Simulation summary

Crystal & Space group & Method & Calculated E$_{g}$ [eV] \\
\hline
RuRhSn$_{4}$ & I422 & DFT (LDA) & 0.00 \\
BeGa$_{2}$SiN$_{4}$ & I-42m & DFT-HSE06 & 4.72 \\